Formula  Space group  Method  Depth of the other spin channel's band edge below the valence band maximum [eV]  E_CBM(opposite spin) − E_CBM [eV]
C14H24CuN2O10S4  #2  r2SCAN+rVV10  0.27  1.23